1. BaMg2S3 (Immm, #71): r²SCAN+rVV10 calculated density 3.41 g/cm³, decomposition energy ΔE_d (compound minus competing phases) 25 meV atom⁻¹, crystal binding energy relative to isolated atoms 4.44 eV/atom
2. Pr2NBr2Cl (Ibam): r²SCAN+rVV10 calculated density 5.40 g/cm³, decomposition energy ΔE_d (compound minus competing phases) -25 meV atom⁻¹
3. Mn6Zn2CN (P4/mmm): r2SCAN meta-GGA calculated density 6.45 g/cm³, decomposition energy ΔE_d (compound minus competing phases) -7 meV atom⁻¹, crystal binding energy relative to isolated atoms 3.72 eV/atom, density of states at the Fermi level 0.36 per eV per atom
4. Fe6Ge4Zr (R-3m, #166): r2SCAN meta-GGA calculated density 7.92 g/cm³, decomposition energy ΔE_d (compound minus competing phases) 4 meV atom⁻¹, crystal binding energy relative to isolated atoms 4.69 eV/atom, density of states at the Fermi level 0.35 per eV per atom
5. Ni31Si12 (P321): r2SCAN meta-GGA calculated density 7.82 g/cm³, decomposition energy ΔE_d (compound minus competing phases) 2 meV atom⁻¹, crystal binding energy relative to isolated atoms 5.12 eV/atom, density of states at the Fermi level 0.57 per eV per atom; vs expt.: density 7.56 g/cm³ (hexagonal, calculated from X-ray lattice constants)
6. CuTe2Y (P2/m, #10): r2SCAN meta-GGA calculated density 6.04 g/cm³, decomposition energy ΔE_d (compound minus competing phases) 25 meV atom⁻¹, crystal binding energy relative to isolated atoms 4.20 eV/atom
7. As3GeLi5 (C2/m, #12), no spin: r2SCAN meta-GGA calculated density 3.34 g/cm³, crystal binding energy relative to isolated atoms 2.92 eV/atom; vs expt.: As3GeLi5 (Fm-3m): density 3.27 g/cm³ (x-ray density)
8. SbSeY2 (R-3m, #166): r2SCAN meta-GGA calculated density 5.85 g/cm³, decomposition energy ΔE_d (compound minus competing phases) 7 meV atom⁻¹, crystal binding energy relative to isolated atoms 5.04 eV/atom, density of states at the Fermi level 0.37 per eV per atom
9. NNb2Zr (P4/nmm, #129): r2SCAN meta-GGA calculated density 7.86 g/cm³, decomposition energy ΔE_d (compound minus competing phases) 50 meV atom⁻¹, crystal binding energy relative to isolated atoms 6.76 eV/atom, density of states at the Fermi level 0.52 per eV per atom
10. Cd3MgTe4 (P-43m, #215): r²SCAN+rVV10 calculated density 5.27 g/cm³, decomposition energy ΔE_d (compound minus competing phases) 2 meV atom⁻¹, crystal binding energy relative to isolated atoms 2.61 eV/atom
11. 2H-AgGaO2 (P6_3/mmc, #194): r²SCAN+U+rVV10 calculated density 7.35 g/cm³, decomposition energy ΔE_d (compound minus competing phases) -67 meV atom⁻¹
12. Ge2P2Sr (P4_2mc, #105): r²SCAN+rVV10 calculated density 4.20 g/cm³, decomposition energy ΔE_d (compound minus competing phases) 21 meV atom⁻¹, crystal binding energy relative to isolated atoms 4.01 eV/atom
13. Sc3Fe8Al (R3m): r2SCAN meta-GGA calculated density 5.94 g/cm³, decomposition energy ΔE_d (compound minus competing phases) 33 meV atom⁻¹, crystal binding energy relative to isolated atoms 4.57 eV/atom, density of states at the Fermi level 0.56 per eV per atom
14. CrGa2Te4 (P-3m1, #164): r²SCAN+rVV10 calculated density 5.65 g/cm³, decomposition energy ΔE_d (compound minus competing phases) 43 meV atom⁻¹, crystal binding energy relative to isolated atoms 3.21 eV/atom, density of states at the Fermi level 0.35 per eV per atom
15. BaAs2P (C2/m): r2SCAN meta-GGA calculated density 4.86 g/cm³, decomposition energy ΔE_d (compound minus competing phases) 25 meV atom⁻¹, density of states at the Fermi level 0.02 per eV per atom
16. Bi2CaLa2 (P4/mbm, #127): r²SCAN+rVV10 calculated density 7.24 g/cm³, decomposition energy ΔE_d (compound minus competing phases) 6 meV atom⁻¹, crystal binding energy relative to isolated atoms 4.24 eV/atom, density of states at the Fermi level 0.29 per eV per atom
17. Cd2Hg2Se5Zn (I-4m2, #119): r2SCAN meta-GGA calculated density 6.50 g/cm³, decomposition energy ΔE_d (compound minus competing phases) 16 meV atom⁻¹, crystal binding energy relative to isolated atoms 2.28 eV/atom
18. SeTe2Y4 (R-3m, #166): r2SCAN meta-GGA calculated density 5.64 g/cm³, decomposition energy ΔE_d (compound minus competing phases) 63 meV atom⁻¹, crystal binding energy relative to isolated atoms 4.79 eV/atom, density of states at the Fermi level 0.63 per eV per atom
19. Li5Mg (Amm2): r²SCAN+rVV10 calculated density 0.79 g/cm³, decomposition energy ΔE_d (compound minus competing phases) 5 meV atom⁻¹, crystal binding energy relative to isolated atoms 1.67 eV/atom, density of states at the Fermi level 0.43 per eV per atom
20. Mo3Sb7 (Im-3m, #229): r2SCAN meta-GGA calculated density 8.51 g/cm³, decomposition energy ΔE_d (compound minus competing phases) 1 meV atom⁻¹, crystal binding energy relative to isolated atoms 3.47 eV/atom, density of states at the Fermi level 0.90 per eV per atom
21. Bi3SbTe6 (R-3m, #166): r²SCAN+D4 calculated density 7.21 g/cm³, decomposition energy ΔE_d (compound minus competing phases) -2 meV atom⁻¹
22. Cu8Hg3RhSe8Si4Te8 (C2, #5): r²SCAN+rVV10 calculated density 6.37 g/cm³, decomposition energy ΔE_d (compound minus competing phases) 93 meV atom⁻¹, crystal binding energy relative to isolated atoms 3.38 eV/atom, density of states at the Fermi level 0.13 per eV per atom
23. NiTi3Zn2 (P-3m1, #164): r²SCAN+rVV10 calculated density 6.33 g/cm³, decomposition energy ΔE_d (compound minus competing phases) 60 meV atom⁻¹, crystal binding energy relative to isolated atoms 4.09 eV/atom, density of states at the Fermi level 0.52 per eV per atom
24. Al2B6Sc (P6/mmm, #191): r2SCAN meta-GGA calculated density 3.39 g/cm³, decomposition energy ΔE_d (compound minus competing phases) 35 meV atom⁻¹, crystal binding energy relative to isolated atoms 5.72 eV/atom, density of states at the Fermi level 0.16 per eV per atom